DFT results

We ran PBE on a NbN(110) slab (I41md) (7.2 Å film) and found that its valence band maximum below the vacuum level is 2.8 eV.

When a GaTlTe2(101) slab (I4/mcm) (7.9 Å film) is calculated with PBEsol, the valence band maximum below the vacuum level is 4.7 eV.